First-principles data

compound, space group, theory, ΔHf [eV atom⁻¹]
cubic Ti₃Ge, "Pm3̄m, No. 221", RPA@r²SCAN, -0.39
CsGaTe2, C2/c, LDA, -0.76
monoclinic GaLi₃P₂O₈, "C2/m, No. 12", MACE-MPA-0 (machine-learned potential), -2.39
WMo3N4, Pmm2, PBEsol, -0.46